Simulation summary

At the HSE06 hybrid DFT level, F on O's site next to Ge on Al's site in alpha-Al2O3 (R-3c) (remark: some electrons of F_O–Ge_Al(-4) may be the host's own; some electrons of Ge_Al(-3) may be the host's own) shows an E_bind (Fermi energy at the conduction band edge, energy cost of separating the pair) of 2.51 eV. According to r2SCAN meta-GGA, the (111) face of full-Heusler YPd₂Sb (top layer half a layer of Sb, then Pd) has a Sb surface-atom displacement along the outward normal, referenced to the slab center of -0.21 Å. According to r2SCAN meta-GGA, the (201) face of B2 Mn1 W2 (No. 127) (top layer B, then W) has a mean in-plane tensile surface stress of 3.8 N/m. At the r2SCAN+U level, In2 Mn1 Ni1 O6 (No. 14) shows a ΔE_f of -1.75 eV/atom. According to r2SCAN meta-GGA, C on O's site next to Nb on Hf's site in monoclinic HfO2 (P21/c) (remark: C_O–Nb_Hf(+7) may not be converged; the host may rearrange around C_O(+6); C_O(+6) may not be converged) has an E_bind ((C_O-Nb_Hf)⁺⁷ formed from C_O⁺⁶ + Nb_Hf⁺¹, energy cost of separating the pair) of -1.06 eV. According to r2SCAN+rVV10 with HSE06 band edges, Hᵢ in Ga2 In1 Sb3 (No. 9) (in the growth regime where the defect forms most readily) has a formation energy (charge +1, Fermi level at VBM) of 1.59 eV and a formation energy (charge -1, Fermi level at VBM) of 2.41 eV. According to r2SCAN with HSE06 band edges, Sr_Ca in C2 Ca1 O6 Sr1 (No. 26) (in the growth regime where the defect forms most readily) (remark: further charges may be stable) has an energy of defect formation with the Fermi level at the gap centre of 0.18 eV. According to HSE06 hybrid DFT, C on N's site in wurtzite-derived Mg2SbN3 (Cmc21) (site 4a at 0 0.35 0.88) has a transition level ε(0/-1) measured from the VBM of 1.34 eV and a transition level ε(0/-1) measured down from the CBM of 1.36 eV. At the r2SCAN with HSE06 band edges level, B vacancy in YWB4 (Pbam) (site 4h at 0.21 0.81 0.5) (remark: further charges may be stable) shows a number of singly occupied orbitals in the +1 charge state of 0.00 and a number of singly occupied orbitals in the 0 charge state of 1. According to r2SCAN+rVV10 with HSE06 band edges, F_Se in Cd1 Se2 Zn1 (No. 115) (in the growth regime where the defect forms most readily) has an energy of defect formation with the Fermi level at the gap centre of 1.08 eV. According to RPA+ on r2SCAN's orbitals, Niᵢ diffusion in Ga1 Sb1 (zinc-blende, charge state 0) has a migration energy barrier for 3D percolation of 0.43 eV. At the r2SCAN with HSE06 band edges level, Oᵢ in Cs1 Mo2 O8 Sc1 (No. 164) shows a transition level ε(-1/-2) measured from the VBM of 3.52 eV and a transition level ε(-1/-2) measured down from the CBM of 1.69 eV. According to HSE06 hybrid DFT, the (011) face of As1 Be1 Ge1 P1 (No. 24) (top layer half a layer of As, then Ge, from the bulk band edges) has an ionization energy of 5.13 eV. At the r2SCAN with HSE06 band edges level, Kᵢ in H1 K1 (No. 225) shows a transition level ε(+1/0) measured from the VBM of 4.36 eV and a transition level ε(+1/0) measured down from the CBM of 0.14 eV. According to r2SCAN meta-GGA, the (102) surface of BaBi2Nb2O9 (I4/mmm) (ending in NbO3 over Bi) has a Nb surface-atom displacement along the outward normal, referenced to the slab center of 0.11 Å. According to r2SCAN meta-GGA, the (110) face of Co5 Ga3 (No. 65) (top layer half a layer of CoGa, then CoGa and 2 Co) has a mean in-plane tensile surface stress of 2.3 N/m. At the r2SCAN meta-GGA level, Cuᵢ diffusion in O2 Ti1 (anatase, charge state +1) (remark: this method missed its lab check) shows a migration energy barrier for 3D percolation of 0.57 eV. According to r2SCAN with HSE06 band edges, a substitutional vanadium impurity at the Be site in bromellite (BeO) has a transition level ε(0/-1) measured from the VBM of 7.54 eV, a transition level ε(0/-1) measured down from the CBM of 2.03 eV, a transition level ε(-1/-2) measured from the VBM of 8.97 eV, a transition level ε(-1/-2) measured down from the CBM of 0.60 eV, a transition level ε(-2/-3) measured from the VBM of 9.11 eV and a transition level ε(-2/-3) measured down from the CBM of 0.47 eV. At the r2SCAN meta-GGA level, the (201̄) face of Ag2 Ca3 Sr2 (No. 12) (top layer Sr, then Ca) shows a mean in-plane tensile surface stress of 0.3 N/m. According to DD-RSH-CAM, F_O in O6 Se2 Sn1 (No. 14) (4e (0.28, 0.16, 0.2)) has a transition level ε(+1/0) measured from the VBM of 3.40 eV, a transition level ε(+1/0) measured down from the CBM of 3.35 eV, a transition level ε(0/-1) measured from the VBM of 4.95 eV and a transition level ε(0/-1) measured down from the CBM of 1.79 eV. According to r2SCAN+U, Va_V⁰ in Ba1 O9 V4 (No. 13) (4g (0.43, 0.25, 0.05), vanadium-rich growth) has an E_form of 4.64 eV. At the r2SCAN+U level, the (001) face of Ca1 Co1 O7 P2 (No. 2) (top layer O, then O and CaP) shows a surface energy γ of 0.58 J m⁻². According to r2SCAN+rVV10 with HSE06 band edges, As_S in As1 S3 Sc1 (No. 62) (4c position, (x, y, z) = (0.3, 0.25, 0.21), growth chemical potentials minimizing the defect's E_form) has a formation energy (charge +1, Fermi level at VBM) of 0.46 eV, a formation energy (charge 0, Fermi level at VBM) of 1.14 eV and a formation energy (charge -1, Fermi level at VBM) of 2.19 eV. According to HSE06 hybrid DFT, Sᵢ diffusion in Ga2 O3 (No. 12) (β-phase, charge state +2) has a migration energy barrier along the [0 1 0] direction of 0.85 eV.